formula	space group	system	method	remark	result
L12 GaFe<sub>3</sub>	Pm-3m, cubic	Cd<sub>Ga</sub>, 1-in-8 replacement	DFT-r2SCAN	-	near-Fermi-level density of states (DOS, window half-width ≈ 0.4 eV) 0.510 states/eV per atom; spin polarisation in the vicinity of the Fermi level -49.48 %; total spin magnetic moment of the cell 58.84 μ_B; maximum local spin moment 2.650 μ_B
K2Li2ZrTe4	C2	Hf substituting for Zr, 1 in 4	vdW-DF2	doubtful: it includes the strain energy of another functional's geometry	substitution energy E<sub>sub</sub> 0.16 eV